{"formula": "AlB2-type niobium diboride", "sg": "No. 191", "case": "substitutional Ti impurity at the Nb site (Ti_Nb), doped at 1 in 8, biaxially strained by +1.2% in the (0001) plane", "xc": "rev-vdW-DF2", "density of states within about 0.4 eV of the Fermi level [states/eV per atom]": 0.310}